When an O atom (bonded to 3 In and 1 Ga; 2.25 Å from the defect) at an O vacancy holding two H (charge +2; as one H on metal and a hydroxyl; the missing O was bonded to 2 Ga and 1 Zn; nearest metals Ga at 2.0 Å, Zn at 2.1 Å, Ga at 2.5 Å, Ga at 3.1 Å and In at 3.4 Å) in amorphous InGaZnO4 is calculated with LAK on r²SCAN geometries (remark: such values missed their lab check; a learned potential made the glass), the quadrupole coupling C_Q of ¹⁷O is 1.20 MHz.